Simulation summary

| compound | system | method | remark | In 3d XPS binding energy shift vs. the mean over In atoms in the defect-free film [eV] |
|---|---|---|---|---|
| amorphous InGaZnO4 (cooled at 3 K/ps) | In atom (neighbours O at 2.13, 2.24, 2.25, 2.33 and 2.35 Å; H at 1.85 Å; nearest metal Ga at 3.10 Å; 1.85 Å from the defect) at an O vacancy holding one H (charge +1; as H on metal; the missing O was bonded to 3 In; nearest metals In at 1.9 Å, In at 2.2 Å, In at 2.3 Å, Ga at 2.9 Å and Ga at 3.5 Å) | HSE06 ΔSCF on r2SCAN geometries | not checked against measurements; a learned potential made the glass; without the cell's charged background, about 0.2 eV higher per unit of positive charge | 0.27 |